Calculated properties

## Cu2(SeH)Se (space group C2/m)
r²SCAN+rVV10 results
mean Bader basin volume (Cu): 14.1 Å³
mean Bader basin volume (H): 6.1 Å³
mean Bader basin volume (Se): 25.4 Å³

## Rb3UNp2S6 (space group C2/m)
r²SCAN+rVV10 results
mean Bader basin volume (Rb): 27.7 Å³
mean Bader basin volume (U): 21.6 Å³
mean Bader basin volume (Np): 21.5 Å³
mean Bader basin volume (S): 32.5 Å³

## FrCoS2 (space group Immm)
r²SCAN+rVV10 results
mean Bader basin volume (Fr): 41.0 Å³
mean Bader basin volume (Co): 11.5 Å³
mean Bader basin volume (S): 31.1 Å³

## CsMgRhF6 (space group Imma)
r²SCAN results
mean Bader basin volume (Cs): 37.1 Å³
mean Bader basin volume (Mg): 4.4 Å³
mean Bader basin volume (Rh): 12.0 Å³
mean Bader basin volume (F): 14.3 Å³